Simulation summary

crystal & space group & case & theory & shortest distance between the two Cu atoms [Å] \\
\hline
Ga$_{2}$Pt$_{11}$CuMg$_{2}$ & Cm & two dopants in close proximity & r²SCAN & 2.724 \\